Computed values

PW6B95-D3(BJ)//ωB97X-D3(BJ) predicts that the gas-phase oxidative addition CuCp + SiH2Cl2 → CuH(SiHCl2)Cp (remark: the same calculation in ωB97M-V missed its lab check on activation energies; part of the path wasn't followed, so the barrier may be higher) has an enthalpy of the triplet-path transition state relative to the isolated reactants at 298 K of 157.1 kJ/mol.

PBE0-D3(BJ)//ωB97X-D3(BJ) predicts that the gas-phase ligand exchange VOCl3 + Al(C2H5)3 → VO(C2H5)Cl2 + Al(C2H5)2Cl (remark: not checked against measurements; a lower saddle may exist; one step's saddle wasn't found in DFT) has a H(TS) − ΣH(isolated starting reactants) at 298 K for step 1 of 2 on the singlet path of -25.1 kJ/mol.

PBE0-D3(BJ)//ωB97X-D3(BJ) gives the homogeneous gas-phase protolytic reaction between IrF5I and HI producing IrF4I2 and HF (remark: the same calculation in ωB97M-V missed its lab check on activation energies; strong spin-orbit coupling is left out) a relative enthalpy of the transition state at 298 K, quartet path, step 2/2, versus separated reactants of -53.6 kJ/mol.

r2SCAN-D4//ωB97X-D3(BJ) gives the gas-phase oxidative addition IrCp + CH4 → IrH(CH3)Cp (remark: the same calculation in ωB97M-V missed its lab check on activation energies; DFT didn't confirm the whole path; strong spin-orbit coupling is left out) a H(TS) − ΣH(isolated starting reactants) at 298 K for step 2 of 2 on the singlet path of -39.7 kJ/mol.

r2SCAN-D4//ωB97X-D3(BJ) predicts that the gas-phase ligand exchange Mo(CH2CHCH2)Cp(CO)2 + GeH4 → MoHCp(CO)2 + GeH3CH2CHCH2 (remark: not checked against measurements) has a H(TS) − ΣH(isolated starting reactants) at 298 K for step 1 of 2 on the singlet path of 150.2 kJ/mol.

ωB97M-V//ωB97X-D3(BJ) predicts that the gas-phase ligand exchange MoOF4 + BCl3 → MoOClF3 + BCl2F (remark: not checked against measurements) has a H(TS) − ΣH(isolated starting reactants) at 298 K for step 1 of 2 on the singlet path of 0.2 kJ/mol.

PW6B95-D3(BJ)//ωB97X-D3(BJ) gives the gas-phase ligand exchange Ni(Me-amd)2 + SiH2Cl2 → Ni(Me-amd)Cl + SiH2ClN(C(CH3)(NCH3))(CH3) (Me-amd: N,N'-dimethylacetamidinate) (remark: not checked against measurements) a relative enthalpy of the triplet transition state for step 2 of 2 at 298 K (separated reactants = 0) of -12.0 kJ/mol.

r2SCAN-D4//ωB97X-D3(BJ) gives the gas-phase ligand exchange Co(Me-amd)2 + Al(CH3)3 → Co(Me-amd)(CH3) + Al(Me-amd)(CH3)2 (Me-amd: N,N'-dimethylacetamidinate) (remark: not checked against measurements) a relative enthalpy of the transition state at 298 K, quartet path, step 2/2, versus separated reactants of -84.3 kJ/mol.

r2SCAN-D4//ωB97X-D3(BJ) predicts that the vapor-phase conversion of Co(CH2CHCH2)(CO)3 and TiCl4 into CoCl(CO)3 and Ti(CH2CHCH2)Cl3 by exchange of ligands (remark: not checked against measurements) has a H(TS) − ΣH(isolated starting reactants) at 298 K for step 2 of 2 on the singlet path of 140.7 kJ/mol.

r2SCAN-D4//ωB97X-D3(BJ) gives the gas-phase ligand exchange TiCpCl3 + Al(CH3)3 → Ti(CH3)Cl3 + Al(CH3)2Cp (remark: not checked against measurements; a lower saddle may exist) a H(TS) − ΣH(isolated starting reactants) at 298 K for step 1 of 2 on the singlet path of 135.0 kJ/mol.

PW6B95-D3(BJ)//ωB97X-D3(BJ) gives the oxidative addition reaction Co(CH2CHCH2)(CO)2 + HI → CoH(CH2CHCH2)I(CO)2 in the gas phase (remark: the same calculation in ωB97M-V missed its lab check on activation energies) a H(TS) − ΣH(isolated starting reactants) at 298 K for step 2 of 2 on the singlet path of -6.2 kJ/mol.

PW6B95-D3(BJ)//ωB97X-D3(BJ) gives the gas-phase reaction Ti(N(CH3)2)4 + SiH3NHSiH3 → Ti(N(SiH3)2)(N(CH3)2)3 + HN(CH3)2 (second reactant: a molecular model of an imide bridge; surface modeled: silicon nitride) (remark: not checked against measurements; one step's saddle wasn't found in DFT) a H(TS) − ΣH(isolated starting reactants) at 298 K for step 2 of 2 on the singlet path of 28.1 kJ/mol.

r2SCAN-D4//ωB97X-D3(BJ) gives the gas-phase ligand exchange VOCl3 + Al(N(CH3)2)3 → VO(N(CH3)2)Cl2 + Al(N(CH3)2)2Cl (remark: not checked against measurements; one step's saddle wasn't found in DFT) a H(TS) − ΣH(isolated starting reactants) at 298 K for step 1 of 2 on the singlet path of -45.2 kJ/mol.

r2SCAN-D4//ωB97X-D3(BJ) gives the vapor-phase conversion of ReF6 and TiCl4 into ReClF5 and TiCl3F by exchange of ligands (remark: not checked against measurements; strong spin-orbit coupling is left out) a transition-state enthalpy at 298 K relative to the separated reactants, doublet path, step 1 of 2 of 51.8 kJ/mol.

PW6B95-D3(BJ)//ωB97X-D3(BJ) predicts that the gas-phase ligand exchange Co(acac)2 + AlH(CH3)2 → CoH(acac) + Al(acac)(CH3)2 (acac: acetylacetonate) (remark: not checked against measurements) has a relative enthalpy of the transition state at 298 K, quartet path, step 1/2, versus separated reactants of -86.8 kJ/mol.

r2SCAN-D4//ωB97X-D3(BJ) gives the homogeneous gas-phase protolytic reaction between Ta(OH)2I3 and H2O producing Ta(OH)3I2 and HI (remark: the same calculation in ωB97M-V missed its lab check on activation energies) a H(TS) − ΣH(isolated starting reactants) at 298 K for step 2 of 2 on the singlet path of -37.6 kJ/mol.

r2SCAN-D4//ωB97X-D3(BJ) predicts that Co(acac)2 + SiCl4 → Co(acac)Cl + SiCl3OC(CH3)(CHC(CH3)(O)) (gas phase) (acac: acetylacetonate) (remark: not checked against measurements) has a relative enthalpy of the transition state at 298 K, quartet path, step 1/2, versus separated reactants of 32.6 kJ/mol.

PW6B95-D3(BJ)//ωB97X-D3(BJ) gives the gas-phase ligand exchange PtH2(MeCp)(CH3) + AlH3 → PtH3(MeCp) + AlH2(CH3) (remark: not checked against measurements; a run didn't converge; part of the path wasn't followed, so the barrier may be higher) a H(TS) − ΣH(isolated starting reactants) at 298 K for step 2 of 2 on the singlet path of -29.0 kJ/mol.

PW6B95-D3(BJ)//ωB97X-D3(BJ) gives the vapor-phase conversion of TiBr4 and TiCl4 into TiBr3Cl and TiBrCl3 by exchange of ligands (remark: not checked against measurements) a H(TS) − ΣH(isolated starting reactants) at 298 K for step 1 of 2 on the singlet path of 3.0 kJ/mol.

PBE0-D3(BJ)//ωB97X-D3(BJ) predicts that the gas-phase ligand exchange Ta(N(CH3)2)5 + SiH2Cl2 → Ta(N(CH3)2)4Cl + SiH2ClN(CH3)2 (remark: not checked against measurements) has a H(TS) − ΣH(isolated starting reactants) at 298 K for step 1 of 2 on the singlet path of 10.7 kJ/mol.

ωB97M-V//ωB97X-D3(BJ) gives the gas-phase addition Mo((CH3)3CN)2Cl2 + BH3 → MoH(BH2NC(CH3)3)((CH3)3CN)Cl2 (remark: not checked against measurements) a H(TS) − ΣH(isolated starting reactants) at 298 K for step 2 of 2 on the singlet path of -93.0 kJ/mol.

PW6B95-D3(BJ)//ωB97X-D3(BJ) (ωB97X-V for some structures) predicts that the vapor-phase conversion of Co(CH2CHCH2)(CO)3 and BCl3 into CoCl(CO)3 and BCl2CH2CHCH2 by exchange of ligands (remark: not checked against measurements; part of the path wasn't followed, so the barrier may be higher) has a H(TS) − ΣH(isolated starting reactants) at 298 K for step 2 of 2 on the singlet path of 5.7 kJ/mol.

ωB97M-V//ωB97X-D3(BJ) predicts that the vapor-phase conversion of ZrCl4 and BBr3 into ZrBrCl3 and BBr2Cl by exchange of ligands (remark: not checked against measurements) has a H(TS) − ΣH(isolated starting reactants) at 298 K for step 2 of 2 on the singlet path of -3.9 kJ/mol.

r2SCAN-D4//ωB97X-D3(BJ) predicts that the gas-phase ligand exchange Ni(Me-amd)2 + AlH3 → NiH(Me-amd) + AlH2(Me-amd) (Me-amd: N,N'-dimethylacetamidinate) (remark: not checked against measurements; spin-contaminated) has a H(TS) − ΣH(isolated starting reactants) at 298 K for step 1 of 2 on the singlet path of -140.7 kJ/mol.